Task: estimate the r²SCAN + Boltzmann transport result for clean, atomically flat CsCl-type RuAl(110) surface (lateral cell area of 101 Å²) (remark: this method missed its lab check on pure metals).
Answer: 1 − p, with p the Fuchs specularity parameter (0 for specular reflection) 0.411, resistivity size-effect coefficient per surface, Δρ × t, thick-film limit, average over current directions 4.49 μΩ cm nm, surface-scattering contribution to the resistivity–thickness product per surface, thick-film limit, current along [001] 0.49 μΩ cm nm, surface-scattering contribution to the resistivity–thickness product per surface, thick-film limit, current along [1-10] 8.48 μΩ cm nm, non-specularity 1 − p of electron scattering, unrelaxed geometry (0 if specular) 0.412 and slope of film resistivity versus inverse thickness per surface, thick-film limit, if surface scattering were fully diffuse 10.91 μΩ cm nm

Q: What does scalar-relativistic PBE0 give for a single gas-phase pair of neutral K and Pt atoms (lowest electronic state found, head-on collision, vs. center-of-mass energy) (remark: not checked against measurements; lacks spin-orbit coupling, which matters here)?
A: The distance of closest approach at 1 eV is 1.846 Å, the distance of closest approach at 3 eV is 1.735 Å, the distance of closest approach at 10 eV is 1.551 Å, the distance of closest approach at 30 eV is 1.339 Å and the distance of closest approach at 100 eV is 1.080 Å.

Task: estimate the r²SCAN + harmonic transition-state theory result for Cl diffusing interstitially in CuAl2 (I4/mcm) (fastest direction: [001], at 1 bar HCl and 1 bar H2, dilute limit, compound formation neglected) (remark: not checked against measurements).
Answer: log₁₀ of the permeability Φ (atoms m⁻¹ s⁻¹) at 100 °C -27.8, log₁₀ of the permeability Φ (atoms m⁻¹ s⁻¹) at 400 °C -7.7 and log₁₀ of the permeability Φ (atoms m⁻¹ s⁻¹) at 800 °C 1.7

Task: estimate the rev-vdW-DF2 result for CH3I/Mo(321).
Answer: shortest adsorbate-to-substrate I–Mo bond distance 2.81 Å, maximum C–H bond distance in the adsorbate 1.10 Å and r(C–I) within the adsorbate 2.24 Å